Formula	System	Theory	Remark	Result
Ge dangling bond back-bonded to three Ge atoms near the GeO2/Ge(001) interface	1.5 Å into the Ge from interface 2, total charge 0, reaction: Ge• + NH3 → Ge-NH2 + H	r2SCAN + harmonic transition-state theory	one path at one site in one model; the bonds that change differ from those named; the released atom ends up bonded, not free; only H's modes are counted, with one too many at the saddle; no tunnelling; not checked against measurements	forward kinetic isotope effect, kH/kD, at 125 °C 3.7; forward kinetic isotope effect, kH/kD, at 400 °C 1.9
IrO(CH2CHCHCH2) on the (100) surface of iridium	-	optB88-vdW//rev-vdW-DF2	the same calculation in rev-vdW-DF2 missed its lab check; some starts fell apart, so it may be short-lived	formation energy referenced to solid Ir and gas-phase CH4, H2O and H2 3.01 eV